We ran GGA-PBE on tetragonal C7 Si6 Sn1 [I4̄m2] and found that its lattice constant a is 3.161 Å, its lattice constant c is 31.47 Å, its density is 3.921 g/cm³, its mean distance to the nearest neighbour is 1.923 Å, its shortest distance from C to its first shell of neighbours is 1.891 Å and its longest distance from C to its first shell of neighbours is 2.130 Å.